At the GGA-PBEsol level, SrY2Se4 (Fd-3m) (remark: doubtful) shows a harmonic average of the effective mass of holes over crystal directions of 0.899 m_e.
At the rVV10 level, ScInSb2S6 (R3m) (under biaxial strain of +3% in the (0001) plane) shows an average volume per atom of 24.6 Å³/atom.
According to r2SCAN meta-GGA, TaTi3C2Si2 (Pmm2) has a calculated band gap of 0.00 eV.
According to HSE06 hybrid DFT, MnPtO3 (R-3) has a CBM effective mass of 2.02 m_e.
According to HSE03, ScZr3Al2 (P-4m2) has a D(E) averaged from about 0.2 eV below to about 0.2 eV above EF of 0.623 states/eV per atom.
According to PET-MAD-S 1.6 (machine-learned potential), SrAuZn2Sn (I4mm) has a bulk modulus of 61 GPa.
At the PET-OMat-S (machine-learned potential) level, LaZnIn2 (P4/mmm) shows a Voigt–Reuss–Hill shear modulus of 25.27 GPa, a modulus of elasticity (Hill average) of 64.58 GPa, a C11 of 72.18 GPa, a C12 of 34.31 GPa, a C13 of 35.22 GPa and a C33 of 83.20 GPa.
According to GGA-PBEsol, Zn4SSe2Te (Pmm2) ([100], [010] shear strain component = +2.4%) has a strain energy Es of 0.750 meV atom⁻¹ and a shear stress component of 0.439 GPa.
At the GGA-PBEsol level, InAl4N5 (R-3m) (+1.6% biaxial strain in the (0001) plane) shows a strain energy Es of 8.723 meV atom⁻¹ and an average of the two in-plane principal stresses (tension taken as positive) of 9.336 GPa.
At the DFT-LDA level, MgZrBi (P4/nmm) shows a D(E) averaged from about 0.4 eV below to about 0.4 eV above EF of 0.431 states/eV per atom.
At the MS-PBEl level, Y2AgSn (Amm2) shows an average volume per atom of 26.6 Å³/atom.
According to r²SCAN-L, Cu2SnTe3 (Imm2) (under biaxial strain of -1.6% in the (001) plane) has a calculated band gap of 0.00 eV.
According to r2SCAN meta-GGA, Cu2As (Fm-3m) has an electron-phonon resistivity at 300 K of 11.6 micro-ohm cm.
According to GGA-PBEsol, HfVN2 (Pmmn) (remark: not the ground state; doubtful; without LO-TO splitting) has a highest optical phonon frequency at Γ of 617 cm⁻¹.
According to TM, YCu4Ga2 (I4/mmm) has a D(E) averaged from about 0.2 eV below to about 0.2 eV above EF of 0.344 states/eV per atom.
According to GGA-PBEsol, TiPtO4 (I41md) has a C13 of 204.8 GPa, a C33 of 411.2 GPa, a C44 of 96.52 GPa, a Poisson's ratio from the Hill-averaged bulk and shear moduli of 0.350, a longitudinal sound speed in the polycrystalline material of 6.629 km/s and a S-wave velocity of the polycrystalline material of 3.180 km/s.
According to GGA-PBEsol, Hf3Mg2 (R-3m) has a ΔHf of 0.21 eV/atom.
At the GGA-PBEsol level, Li2GaAlSe4 (I-42m) shows a calculated lowest direct band-gap energy E_dir of 1.688 eV.
According to SevenNet-0 (machine-learned potential), CaRhO6Br (P312) has a ΔHf of -0.81 eV/atom.
According to PBEsol on HSE06 bands+SOC, Ge3Si (R3m) has a directionally averaged hole mobility at 300 K of 1848 cm²/Vs, a basal-plane hole mobility at 300 K of 2123 cm²/Vs, a c-axis hole mobility at 300 K of 1299 cm²/Vs, a mean mobility of holes parallel to the strained plane at 300 K of 2123 cm²/Vs and an out-of-plane hole mobility at 300 K (normal to the strain plane) of 1299 cm²/Vs.
According to vdW-DF2, As2SSe2 (C2/m) has an average volume per atom of 27.7 Å³/atom.
At the PBEsol+SOC level, LaCO (C2/m) shows a calculated band gap of 2.98 eV.
According to DFT-LDA, HfTi2AlB (P4/mmm) has an average volume per atom of 15.9 Å³/atom.
According to PET-OMAD-S (machine-learned potential), PbGe5 (P-4m2) has an average volume per atom of 25.6 Å³/atom.